a shorted capacitor of wurtzite Al0.67Sc0.33N (0001) between Pt(111) electrodes, 8 cation planes thick, ordered alloy with zigzag chains of the rarer cation, fcc Pt strained to fit the film, abrupt single-domain model, with Al in place of all the outermost cations at its top interface; TASK on r2SCAN+rVV10 geometries (remark: not checked against measurements; such voltages were far off in lab checks, mostly with the wrong sign); built-in voltage (top electron barrier minus bottom, at zero displacement field): -0.01 V
a shorted capacitor of tetragonal (P4mm) PbTiO3 (001) between Pt(001) electrodes, 17 cation planes thick, ending in TiO2, fcc Pt strained to fit the film, abrupt single-domain model, with Zr in place of all the outermost cations at its top interface; r2SCAN+rVV10 (remark: not checked against measurements; a band edge is near the Fermi level in r2SCAN+rVV10, so carriers may spill into the film; such voltages were far off in lab checks, mostly with the wrong sign); built-in voltage (top electron barrier minus bottom, at zero displacement field): 0.34 V
ferroelectric o-phase (Pca21) Hf0.5Zr0.5O2 (001) layer between two grounded W (110) contacts, t = 8 cation layers, cation-ordered, W (bcc) strained to lattice-match the film, abrupt monodomain model, P = 0 for cubic fluorite, 1/2 excess N per outermost cation site at the upper interface; RPBE on r2SCAN+rVV10 geometries (remark: not checked against measurements; such voltages were far off in lab checks, mostly with the wrong sign); built-in voltage (top electron barrier minus bottom, at zero displacement field): 0.06 V
short-circuited Mo(110)/wurtzite Al0.67Sc0.33N(0001)/Mo(110) capacitor, 8 cation planes thick, ordered alloy with zigzag chains of the rarer cation, bcc Mo strained to fit the film, abrupt single-domain model, with 2/3 N added for each outermost cation at its top interface; LDA on r2SCAN+rVV10 geometries (remark: not checked against measurements; an electrode reconstructed; such voltages were far off in lab checks, mostly with the wrong sign); built-in voltage (top electron barrier minus bottom, at zero displacement field): 0.45 V
ferroelectric o-phase (Pca21) Hf0.5Zr0.5O2 (111) layer between two grounded Ru (0001) contacts, 6 cation planes thick, ordered alloy, hcp Ru strained to fit the film, abrupt single-domain model, polarization counted from cubic fluorite, with Al in place of all the outermost cations and 1/2 O removed for each outermost cation at its top interface; RPBE on r2SCAN+rVV10 geometries (remark: not checked against measurements; such voltages were far off in lab checks, mostly with the wrong sign); built-in voltage (top electron barrier minus bottom, at zero displacement field): 0.01 V
ferroelectric o-phase (Pca21) Hf0.5Zr0.5O2 (001) layer between two grounded Mo (110) contacts, 8 cation planes thick, ordered alloy, bcc Mo strained to fit the film, abrupt single-domain model, polarization counted from cubic fluorite, with Y in place of all the outermost cations and 1/2 O removed for each outermost cation at its top interface; PBEsol on r2SCAN+rVV10 geometries (remark: not checked against measurements; such voltages were far off in lab checks, mostly with the wrong sign); built-in voltage (top electron barrier minus bottom, at zero displacement field): 0.71 V
short-circuited Al(111)/wurtzite Al0.67Sc0.33N(0001)/Al(111) capacitor, 8 cation planes thick, ordered alloy with zigzag chains of the rarer cation, fcc Al strained to fit the film, abrupt single-domain model, with 1/3 O added for each outermost cation at its top interface; PBEsol on r2SCAN+rVV10 geometries (remark: not checked against measurements; an electrode reconstructed; such voltages were far off in lab checks, mostly with the wrong sign); built-in voltage (top electron barrier minus bottom, at zero displacement field): 0.37 V
tetragonal-phase (P4mm) BaTiO3(001) with RuO2-terminated SrRuO3(001) top and bottom contacts shorted together, 17 cation planes thick, ending in BaO, cubic perovskite SrRuO3 strained to fit the film, abrupt single-domain model, with Pb in place of all the outermost cations at its top interface; LDA on r2SCAN+rVV10 geometries (remark: not checked against measurements; sensitive to spin; a band edge may be pinned at the Fermi level; a band edge is near the Fermi level in r2SCAN+rVV10, so carriers may spill into the film; such voltages were far off in lab checks, mostly with the wrong sign); built-in voltage (top electron barrier minus bottom, at zero displacement field): -0.06 V
short-circuited Al(001)/KNbO3(001)/Al(001) capacitor with a tetragonal P4mm film, 16 cation planes thick, ending in NbO2 below and KO above, fcc Al strained to fit the film, abrupt single-domain model; TASK on r2SCAN+rVV10 geometries (remark: not checked against measurements; an electrode reconstructed; sensitive to the k-mesh; carriers spilled into the film in r2SCAN+rVV10, so barriers and fields reflect a pinned band edge, not the interface; such voltages were far off in lab checks, mostly with the wrong sign); built-in voltage (top electron barrier minus bottom, at zero displacement field): 0.28 V
wurtzite Al0.67Sc0.33N(0001) film sandwiched between Ti-terminated TiN(111) electrodes under short-circuit conditions, 8 cation planes thick, ordered alloy with zigzag chains of the rarer cation, rock-salt TiN strained to fit the film, single domain, with 1/3 N added for each outermost cation at its top interface; RPBE on r2SCAN+rVV10 geometries (remark: not checked against measurements; the electrode is strained by up to 5.6%; an interface reacted; carriers spilled into the film in r2SCAN+rVV10, so barriers and fields reflect a pinned band edge, not the interface; such voltages were far off in lab checks, mostly with the wrong sign); built-in voltage (top electron barrier minus bottom, at zero displacement field): -0.52 V
short-circuited TiN(111)/Hf0.5Zr0.5O2(001)/TiN(111) capacitor with a polar Pca2_1 film and Ti-terminated electrodes, 8 cation planes thick, ordered alloy, rock-salt TiN strained to fit the film, abrupt single-domain model, polarization counted from cubic fluorite, with 1/2 N added for each outermost cation at its top interface; r2SCAN+rVV10 (remark: not checked against measurements; a band edge is near the Fermi level in r2SCAN+rVV10, so carriers may spill into the film; such voltages were far off in lab checks, mostly with the wrong sign); built-in voltage (top electron barrier minus bottom, at zero displacement field): 0.07 V
shorted capacitor of wurtzite Al0.67Sc0.33N (0001) on Pt(111) and under Al(111), 8 cation planes thick, ordered alloy with zigzag chains of the rarer cation, fcc Pt and fcc Al strained to fit the film, abrupt single-domain model; PBEsol on r2SCAN+rVV10 geometries (remark: not checked against measurements; an electrode reconstructed; such voltages were far off in lab checks, mostly with the wrong sign); built-in voltage (top electron barrier minus bottom, at zero displacement field): -0.88 V
a shorted capacitor of wurtzite Al0.67Sc0.33N (0001) on Ti-ended TiN(111) and under Ru(0001), 8 cation planes thick, ordered alloy with zigzag chains of the rarer cation, rock-salt TiN and hcp Ru strained to fit the film, abrupt single-domain model; PBEsol on r2SCAN+rVV10 geometries (remark: not checked against measurements; the bottom electrode is strained by up to 5.6%; such voltages were far off in lab checks, mostly with the wrong sign); built-in voltage (top electron barrier minus bottom, at zero displacement field): 0.36 V
a shorted capacitor of tetragonal (P4mm) PbTiO3 (001) between Ir-ended IrAl(001) electrodes, 16 cation planes thick, ending in TiO2 below and PbO above, CsCl-type IrAl strained to fit the film, abrupt single-domain model; PBEsol on r2SCAN+rVV10 geometries (remark: not checked against measurements; the electrode is strained by up to 8.3%; carriers spilled into the film in r2SCAN+rVV10, so barriers and fields reflect a pinned band edge, not the interface; such voltages were far off in lab checks, mostly with the wrong sign); built-in voltage (top electron barrier minus bottom, at zero displacement field): 0.41 V
shorted capacitor of wurtzite Al0.67Sc0.33N (0001) on Pt(111) and under Ti-ended TiN(111), 8 cation planes thick, ordered alloy with zigzag chains of the rarer cation, fcc Pt and rock-salt TiN strained to fit the film, abrupt single-domain model; LDA on r2SCAN+rVV10 geometries (remark: not checked against measurements; the top electrode is strained by up to 5.6%; such voltages were far off in lab checks, mostly with the wrong sign); built-in voltage (top electron barrier minus bottom, at zero displacement field): -0.73 V